Simulation summary

Compound & Space group & Case & observed & Functional & Remark & Result \\
\hline
Sn at the Cu(111)/N-terminated wurtzite AlN(000$\bar{1}$) coincidence interface & - & lowest-energy site, one solute atom per 0.72 nm², 13:9 surface unit cell match, twist angle 13.9°, AlN strain -2.2% and -2.2% & - & DFT (r2SCAN) & an idealized interface, with no sites tried inside the AlN & distance from the Sn solute to the nearest Cu atom 2.64 angstrom; Bader charge on the Sn solute atom 0.43 e; volume of the Voronoi polyhedron around the Sn solute 16.2 Å^3 \\
the aqueous cleavage of the Zn-O bond of Zn(OH)(H2O)2-OZn(OH)(H2O)2 (a cluster model of an oxide of In, Ga, Zn or Sn, such as IGZO or ITO) by H3PO4 & - & 3 further explicit waters, etchant at 1 mol/L, a path on which the metal first binds the new group & - & ωB97M-V/SMD//B3LYP-D4 & this method missed its lab check; the metal has fewer neighbors than in many solids, so may react far more easily than its film; the metal may hold too few waters; ωB97M-V's barriers on metals are below measured ones; forms with a further bridge, which can be much lower, were left out & Gibbs free energy barrier at 25 °C (largest rise from the reactants or any preceding minimum) 31.5 kJ mol⁻¹; log₁₀(k$_{TST}$/s⁻¹) per bond (25 °C, [etchant] = 1 M) 7.3 \\
gaseous GaF3(CO)⁺ & - & doublet, in loosely held pieces, cation of: carbonyltrifluorogallium & - & ωB97X-D3(BJ) & DFT may falsely share the charge between the ion's pieces & shortest d(Ga–F) 1.684 angstrom; gallium–carbon distance 3.204 angstrom \\
NO adsorbed on Mo(110)-(2×1)-O with 0.5 ML O in threefold hollows & - & molecular adsorbate, areal density 0.89 nm⁻² & - & RPBE & not checked against measurements; a bond of the surface opens & electronic adsorption energy ΔE$_{ads}$, exothermic negative -2.21 eV \\
the gas-phase ion-pair formation e⁻ + GeBr3I → GeBr2I⁺ + Br⁻ + e⁻ & - & - & - & CCSD(T)//ωB97X-D3(BJ) & not checked against measurements & thermochemical onset at 0 K 7.63 eV \\
N in place of O at the 180° domain wall on (11-20) in R3c LiNbO3 & - & the Y wall, charge -1, defect at (0.875, 0.25, 0.625) of the non-polar parent's rhombohedral cell, one defect per 82 Å² of wall & - & LDA on r2SCAN+rVV10 geometries & not checked against measurements; uncorrected for its images' field, which can attract the wall & migration barrier for the domain-wall step through the defect, easier direction 0.169 eV; ΔE‡ of the domain-wall step through the defect, harder direction 0.174 eV; overall energy barrier for the domain wall to pass the defect, easier direction 0.216 eV; overall energy barrier for the domain wall to pass the defect, harder direction 0.220 eV \\
amorphous TiO$_2$ film surface with an areal OH density of 4.1/nm² & - & reaction [C6H6N]* + MoCl5 → Cl* + [C6H6N]MoCl4 at a full inhibitor layer of aniline (bound by aniline + OH* → C6H6N* + H2O; 2.7 per nm²), less one molecule per cell,, 1.46 nm² of surface per supercell & - & rev-vdW-DF2//r2SCAN+rVV10 & not checked against measurements; in the adsorbed product the ligand only bridges to the surface; one patch of a glass that a learned potential made & energy change of reaction from isolated reactants to adsorbed products -1.57 eV \\
the transition state of the gas-phase addition MoO2I2 + SiH4 → Mo(SiH3O)(OH)I2 & - & singlet path & - & ωB97X-D3(BJ) & - & H-Si distance (breaking bond) 1.80 angstrom; Mayer bond order for the H-Si bond being cleaved 0.42; r(H–O) for the bond being formed 1.24 angstrom; Mayer bond order (MBO) of the H–O bond being formed 0.45; r(Si–O) for the bond being formed 1.97 angstrom; Mayer bond order (MBO) of the Si–O bond being formed 0.59 \\
ruthenium (11$\bar{2}$8) & #194 & unreconstructed (0001) vicinal & Ru (hcp, P63/mmc): work function = 4.52 eV (photoelectric) & r2SCAN+rVV10 on rescaled PBEsol geometries & not checked against measurements; run without spin, though a magnetic state lies lower & work function 4.55 eV \\
amorphous HfO$_2$ surface model (OH coverage = 6.7 nm⁻²) & - & band of the O-H stretch of hydrogen-bonded OH bonded to two Hf (the higher in wavenumber of 2 such; one mode per cell), computational cell 1.2 nm² in area & - & r2SCAN+rVV10 & such values missed their lab check in r2SCAN+rVV10; one small patch, and a learned potential made the glass & ω$_{harm}$ 3527 cm-1; harmonic wavenumber with deuterium substituted for hydrogen 2569 cm-1 \\
step in which adsorbed Rh(CH$_2$CHCH$_2$) and adsorbed O react to give adsorbed Rh(CH$_2$CHCH) and adsorbed OH on Rh(211) & - & - & - & harmonic transition-state theory on RPBE//rev-vdW-DF2 & - & base-10 logarithm of the per-site forward rate constant in s⁻¹ at 200 °C and unit coverages -0.7; base-10 logarithm of the per-site forward rate constant in s⁻¹ at 300 °C and unit coverages 1.6; base-10 logarithm of the per-site forward rate constant in s⁻¹ at 400 °C and unit coverages 3.3; log10(k$_{rev}$/s⁻¹) at 300 °C, per site at unit coverages 0.9 \\
gaseous IrCp(OH2) & - & name: aqua(cyclopentadienyl)iridium & - & binary-encounter-Bethe (BEB) theory on Hartree-Fock orbitals with an ωB97M-V threshold & not checked against measurements; Hartree-Fock's electronic state may differ from DFT's; a ground state's spin is unsure & total electron ionization cross section at 50 eV 20.7 Å²; total electron ionization cross section at 70 eV 21.5 Å²; total electron ionization cross section at 100 eV 20.7 Å²; total electron ionization cross section at 200 eV 16.4 Å²; total electron ionization cross section at 500 eV 9.66 Å²; total electron ionization cross section at 1000 eV 5.86 Å² \\
the gas-phase reaction Al(Me-amd)(CH3)2 → Al(CH3NC(CH2)NCH3)(CH3) + CH4 & - & Me-amd: N,N'-dimethylacetamidinate & - & transition-state theory on r2SCAN-D4//PBE0-D3(BJ) with Lindemann falloff & the same calculation in ωB97M-V missed its lab check on main-group rates & log10 k(T, p) in s⁻¹ for T = 300 °C, p = 100 Pa, bath gas N$_2$ -10.2 \\
substitutional yttrium at the Hf site in the 180° polarization domain wall lying on (100) in Pca2_1 HfO$_2$ & - & wall without tetragonal-mode reversal or polar-layer shift, moving with O kept inside its cation tetrahedron, one q = -1 defect per 51 Å² of wall, located at (0.5, 0, 0.5) in the non-polar parent cell & - & r2SCAN+rVV10 & not checked against measurements; the fixed cell favours places midway through a step; depends on the cell's width; uncorrected for its images' field, which can attract the wall & migration barrier for the domain-wall step through the defect, easier direction 0.239 eV; ΔE‡ of the domain-wall step through the defect, harder direction 0.242 eV; overall energy barrier for the domain wall to pass the defect, easier direction 0.351 eV; overall energy barrier for the domain wall to pass the defect, harder direction 0.354 eV \\
clean AlN(10$\bar{1}$0) surface & - & recoil ejection of N from the surface, kick 50° from the outward normal at a random open azimuth to the N atom, which has 3 N-Al bonds to the surface and is outermost, 0.93 nm² cell at 0 K & - & PBEsol on r2SCAN geometries & not checked against measurements & ΔE for removal of neutral N to infinity (all atoms frozen) 9.28 eV \\
α-alumina & - & gold interstitial defect, total spin moment of 0 μB in the +3 charge state and 1 μB in the +2 charge state, with a metastable structure in the +2 charge state & - & hybrid DFT (HSE06) & the same atoms are lower as another defect; such energies were too low in their lab check & vertical PL energy, conduction band electron captured by the defect at q = +3 4.79 eV; E$_{abs}$ for electron photoemission to the conduction band from q = +2 (vertical) 7.18 eV; vertical optical emission energy, defect to valence band, charge +2 before capture 0.93 eV; Franck-Condon photoionization energy for hole release from charge +3 3.32 eV \\
an isolated pair of neutral Mn and Ba atoms & - & lowest electronic state found, head-on collision, by centre-of-mass energy & - & scalar-relativistic Hartree-Fock & not checked against measurements & turning-point distance for a collision energy of 3000 eV 0.4463 angstrom \\
NH$_2$/NH-terminated amorphous Si$_3$N$_4$ (4.3 NH$_2$/nm², 4.3 NH/nm²) & - & reaction N-H* + SiMe2(NMe2)2 → N-SiMe2(NMe2)* + HNMe2 (SiMe2(NMe2)2 = bis(dimethylamino)dimethylsilane), 1.16 nm² of surface per supercell & - & rev-vdW-DF2//r2SCAN+rVV10 & not checked against measurements; its edge-sharing tetrahedra may be unusually reactive; one patch of a glass that a learned potential made; the slab has a lower form & energy change of reaction from isolated reactants to adsorbed products -0.82 eV; reaction energy from the separated reactants to the separated products -0.41 eV; by-product desorption energy 0.41 eV \\
polar orthorhombic (Pca21) ZrO$_2$ with Y on 6.25% of the cation sites and Ta on 6.25% of the cation sites & - & zero pressure, single Zr$_{28}$Y$_2$Ta$_2$O$_{64}$ SQS realization, uniform (no nucleation or domain walls) switching via Pbcm with through-plane O displacement past the cations & - & DFT (LDA) & the same calculation in r2SCAN+rVV10 missed its lab check; real films switch at far lower fields & forward-switching intrinsic E$_c$, from the steepest gradient of the energy–polarization path 14.6 MV/cm; intrinsic coercive field from the maximum slope of the switching path, backward 14.9 MV/cm \\
copper & #225 & decohesion at a (111) layer of beryllium atoms substituting for copper, Be coverage 4.52 atoms nm⁻² or 1 per 4 primitive 1×1 cells, no net cell charge, cleavage through a 2.06 Å interlayer gap & - & r2SCAN+rVV10 on r2SCAN geometries & the same calculation in r2SCAN missed its lab check & change in relaxed work of separation per Be atom (bulk-to-surface segregation energy, negative if embrittling) 0.06 eV; relative change in relaxed work of separation with respect to the pure crystal 1.1 % \\
Hf$_{0.5}$Zr$_{0.5}$O$_2$ in the tetragonal P42/nmc phase with 6.25% cerium substitution on the cation sublattice & - & in-plane lattice fixed to the polar phase's (111) plane at -1% biaxial strain, most stable orientation of this phase, one Hf$_{15}$Zr$_{15}$Ce$_2$O$_{64}$ special quasirandom structure & - & DFT (LDA) & the same calculation in r2SCAN+rVV10 missed its lab check; functionals disagree widely & mean static relative permittivity at constant strain 46.3; out-of-plane static dielectric constant (constant strain, fourfold axis ~55° from the surface normal) 57.9; lowest eigenvalue of the clamped static dielectric tensor 21.2; intermediate principal static dielectric constant at constant strain 42.3; maximum principal static dielectric constant, strain-clamped 75.4 \\
an isolated pair of neutral N and Ni atoms & - & lowest electronic state found, head-on collision, by centre-of-mass energy & - & scalar-relativistic PBE0 & not checked against measurements & turning-point distance for a collision energy of 1 eV 1.269 angstrom; turning-point distance for a collision energy of 3 eV 1.208 angstrom; turning-point distance for a collision energy of 10 eV 1.084 angstrom; turning-point distance for a collision energy of 30 eV 0.916 angstrom; turning-point distance for a collision energy of 100 eV 0.709 angstrom; turning-point distance for a collision energy of 300 eV 0.538 angstrom \\
tungsten & #229 & fully relaxed (123)[$\bar{1}$$\bar{1}$1] shear deformation & - & DFT (r2SCAN) & - & change in volume when sheared to 19.2% strain 1.3 %; change in volume when sheared to 21% strain 1.5 % \\
GaN:Cd (P6₃mc) with [Cd] = 9.2×10²⁰ cm⁻³ (2.08% of Ga sites) & - & periodic charge-neutral doping, pristine r2SCAN lattice constants, SOC not included & - & TASK on r2SCAN geometries & the same calculation in HSE06 missed its lab check & band-filling shift of the absorption edge for as many holes in the rigid bands of the dopant-free host 0.235 eV; m$_{opt}$ (pristine host, rigid-band model, equal hole density) 1.41 mₑ; unscreened Drude plasma frequency of the pure host with equivalent rigid-band hole doping 0.946 eV \\
one K atom on free-standing pristine monolayer 1T-PtSe2 & - & where it lands & - & r2SCAN+rVV10 & this method missed its lab check & d$_⊥$ from the sheet mid-plane 3.81 angstrom \\
clean TiN(100) & - & reaction [C4H9S]* + MoO2Br2 → Br* + [C4H9S]MoO2Br* at a full inhibitor layer of butanethiol (bound by BuSH → C4H9S* + ½ H2; 5.6 per nm²), less one molecule per cell,, 1.78 nm² of surface per supercell & - & r2SCAN+rVV10 & not checked against measurements; in the adsorbed product the ligand only bridges to the surface; other bonds change too; the reference layer relaxed to a lower form & energy change of reaction from isolated reactants to adsorbed products -2.16 eV \\
gas-phase dissociative electron attachment e⁻ + FeMe → Fe + CH3⁻ & - & - & - & r2SCAN-D4//ωB97X-D3(BJ) & not checked against measurements & thermochemical onset at 0 K 2.24 eV \\
B2 NiAl & Pm-3m & Ru on Ni's site & - & DFT (r2SCAN) & not checked against measurements & relaxation volume ΔV$_{rel}$ 3.7 Å^3; biaxial strain coefficient of the formation energy, (001) plane, tensile strain positive -29 meV/%; ∂E$_{form}$/∂ε for [100] uniaxial loading with free lateral relaxation, tensile strain positive -9 meV/% \\
otherwise H-covered Si(001)-2×1, with one As atom in the nearest like top site that isn't bonded to the site & - & reaction Cl* + H* → HCl(g) (recombinative desorption) at neighbouring atoms of two dimers in one row (Si-Cl and Si-H), no H on As, 2.36 nm² cell & - & RPBE//r2SCAN+rVV10 & r2SCAN+rVV10 missed its lab check on barriers & activation barrier 2.70 eV; E$_b$,rev referenced to the adsorbed products -0.01 eV; ΔE‡_overall, largest rise from any state to a subsequent one, desorption step included 2.74 eV \\
the gas-phase reaction cyclo[C(CH2)CHCHCHCH] → cyclo[C(CH)CHCHCHCH] + H & - & - & - & r2SCAN+rVV10//PBE0-D3(BJ) & - & reaction enthalpy at 298 K 447.4 kJ mol⁻¹ \\
H-terminated Ge(001)-(2×1) & - & reaction Si3H8(g) + H* → SiH3* + Si2H6(g) (exchange with a surface group; the molecule's Si atom gives one of its own H atoms to the leaving group, and takes the surface's) at a surface Ge atom, slab model with a 2.56 nm² lateral cell & - & transition-state theory on HSE06-D3(BJ)//r2SCAN+rVV10 & not checked against measurements; a higher saddle may lie on the way & log10 of the reaction rate per free site in s⁻¹ from the gas at 1 Torr and 300 °C -10.1; log10 of the reaction rate per free site in s⁻¹ from the gas at 1 Torr and 400 °C -8.4; log10 of the reaction rate per free site in s⁻¹ from the gas at 1 Torr and 500 °C -7.1; log10 of the surface reaction rate constant in s⁻¹, starting from the adsorbed state, at 300 °C -3.7; log10 of the surface reaction rate constant in s⁻¹, starting from the adsorbed state, at 400 °C -1.2; log10 of the surface reaction rate constant in s⁻¹, starting from the adsorbed state, at 500 °C 0.6 \\
diffusion of the Si vacancy along the (211) twin boundary in C11b MoSi2 & - & - & - & DFT (r2SCAN) & not checked against measurements & migration barrier along [1$\bar{2}$0] 0.84 eV; migration barrier along [21$\bar{5}$] 0.84 eV; migration barrier along the easiest direction, referenced to bulk 0.26 eV; migration barrier in the easiest direction minus the bulk's, plus the segregation energy -1.17 eV \\